Calculated properties

r2SCAN gives monoclinic Li2Sc2TiS6 in C2/m, No. 12 a magnitude of the Sc quadrupole coupling constant of 3.22 MHz, a highest ν_NQR(Sc) of 0.681 MHz, a zz component of the Ti electric-field-gradient tensor in its principal axis system of -1.40 ×10²¹ V/m², a ηQ(Ti) of 0.37, a magnitude of the Ti quadrupole coupling constant of 8.38 MHz and a highest ν_NQR(Ti) of 1.77 MHz.